First-principles data

## YC in F-43m, no. 216
r²SCAN results
DOS near EF (about ±0.2 eV): 1.036 states/eV per atom
average electron speed at the Fermi level: 3.538 10⁵ m/s
total-energy difference E − E_Cmcm: 431.3 meV/atom

## VS2 in Fmm2, no. 42
LDA results
DOS near EF (about ±0.2 eV): 1.032 states/eV per atom
average electron speed at the Fermi level: 1.947 10⁵ m/s
largest single-site spin moment (m_max): 0.001 Bohr magnetons

## MnCoSi in I4mm, on the lattice of MnCoGe
PBEsol+SOC results
DOS near EF (about ±0.2 eV): 0.754 states/eV per atom
largest single-site spin moment (m_max): 2.124 Bohr magnetons
largest absolute orbital contribution to an atom's magnetic moment: 0.023 Bohr magnetons
observed: unstrained MnCoSi (TiNiSi type, Pnma): ordered moment 2.6 μB (for Mn)

## ZrTaAg8 in C2/m, no. 12
PBEsol results
DOS near EF (about ±0.2 eV): 0.439 states/eV per atom
modulus of rigidity (Hill average): 41.17 GPa
VRH-averaged elastic modulus E: 111.9 GPa
Poisson's ratio (Voigt–Reuss–Hill average): 0.359
vL (polycrystal): 4.121 km s⁻¹
vt (polycrystal): 1.932 km s⁻¹